Simulation summary

r²SCAN+rVV10 run on (101)-oriented alpha-cristobalite SiO2 with a silanol number of 4.9 OH/nm2 (all single silanols), reaction O-SiH2(NHtBu)* + H2O2 → O-SiH(NHtBu)(OH)* + H2O (oxidant's insertion; following O-H* + SiH2(NHtBu)2 → O-SiH2(NHtBu)* + tBuNH2; the grafted Si is bonded to one O of the surface), slab area 1.63 nm² per cell (remark: not checked against measurements) finished: adsorption energy before reaction (negative if bound) = -0.76 eV, reaction energy (from the separated reactants to the separated products) = -4.76 eV, reaction energy (from the separated reactants to the separated products, at the best site found) = -4.97 eV, reaction energy (from the separated reactants to the adsorbed products, before desorption) = -5.55 eV, desorption energy of the gaseous product = 0.79 eV
HSE06-D3(BJ)//r²SCAN+rVV10 with a ωB97M-V cluster correction run on Si(100)-(2×1):NH2,H (1 NH2 + 1 H per dimer, all NH2 on one side of the row), reaction N-H* + ZrCp(NMe2)3 → N-Zr(C5H5)(NMe2)2* + HNMe2 (first ligand exchange), slab area 1.18 nm² per cell (remark: not checked against measurements) finished: adsorption energy before reaction (negative if bound) = -0.80 eV, reaction energy (from the separated reactants to the separated products) = -0.78 eV, reaction energy (from the separated reactants to the adsorbed products, before desorption) = -1.04 eV, desorption energy of the gaseous product = 0.27 eV